DFT results

Within DFT (r2SCAN), Li₂Mg₄Ni₉P₃ (P-3m1) is found to have a volume per atom of 12.3 Å3/atom.